Simulation summary

homogeneous gas reaction of IrCl3 with N2O yielding IrOCl3 and N2 by transfer of an oxygen atom / transition-state theory with Eckart tunneling on ωB97M-V//ωB97X-D3(BJ) (remark: this method missed its lab check on rates; needs a change of spin, so may be far slower; strong spin-orbit coupling is left out; a far lower saddle may exist) / log10 k (k in cm³ molecule⁻¹ s⁻¹, 100 °C, triplet path, high-pressure limit): -20.5 / log10 k (k in cm³ molecule⁻¹ s⁻¹, 200 °C, triplet path, high-pressure limit): -18.9 / log10 k (k in cm³ molecule⁻¹ s⁻¹, 300 °C, triplet path, high-pressure limit): -17.8 / log10 k (k in cm³ molecule⁻¹ s⁻¹, 400 °C, triplet path, high-pressure limit): -17.0